CCSD(T)//ωB97X-D3(BJ) gives the gas-phase dissociation CH3C≡CH → CH3CC + H (parent molecule: propyne) (remark: not checked against measurements) a bond dissociation energy (BDE) at 0 K of 5.70 eV.

PBE0-D3(BJ)//ωB97X-D3(BJ) gives the gas-phase dissociation Sr(O2CH) → Sr + O2CH (remark: not checked against measurements) a bond dissociation energy (BDE) at 0 K of 4.68 eV.

r2SCAN-D4//ωB97X-D3(BJ) predicts that the gas-phase dissociation InMe2(NC4H8) → InMe(NC4H8) + CH3 (ligand: pyrrolidino) (remark: not checked against measurements) has a bond dissociation energy (BDE) at 0 K of 2.44 eV.

PBE0-D3(BJ)//ωB97X-D3(BJ) predicts that the gas-phase dissociation AsH → As + H (remark: not checked against measurements) has a bond dissociation energy (BDE) at 0 K of 2.74 eV.